Calculated properties

We ran r²SCAN on substitutional molybdenum on an copper site in a-Cu50Ta50 (site-averaged) (remark: not checked against measurements; a learned potential made the glass; only 1 site gave a value; sites were chosen for an easy hop of the host's atom) and found that its binding energy of the solute–V_Cu pair at neighbouring sites (positive = bound) is -0.13 eV.